DFT results

clean Cu(111), Br atom (bonded to 3 Cu of the surface; one of 3 alike) of reacted SbBr3 (split into Sb (on Cu) and 3 × Br (on Cu)), 1.14 nm⁻² coverage by r2SCAN ΔSCF on r2SCAN+rVV10 geometries (remark: not checked against measurements; other products may be lower) → Br 3d5/2 binding energy shift relative to Br bonded to Sb in gas-phase SbBr3 (work function of the adsorbate-free surface added) -2.32 eV, Br 3d5/2 BE shift, initial-state part (adsorbate-free surface WF added, reference: Br bonded to Sb in gas-phase SbBr3) 0.23 eV, Br 3d5/2 BE shift due to final-state effects, referenced to Br bound to Sb in SbBr3 vapor (WF of the adsorbate-free surface added to the BE) -2.55 eV